When LaPtGe3 (#107) (uniaxial strain ∥ [001]: +3%, transverse dimensions constant) is calculated with HSE06 (remark: without LO-TO splitting), the highest Γ-point phonon frequency is 228 cm^-1. We ran r2SCAN on Ag3NbSe2Te2 (#35) (remark: without LO-TO splitting) and found that its highest Γ-point phonon frequency is 285 cm^-1. We ran HSE06 on Nb4Co3Ir (#139) (remark: without LO-TO splitting) and found that its highest Γ-point phonon frequency is 274 cm^-1. When LaPt2Al2 (#123) (at the lattice parameters of LaPt2Zn2) is calculated with MACE-MPA-0 (machine-learned potential) (remark: without LO-TO splitting), the highest Γ-point phonon frequency is 340 cm^-1.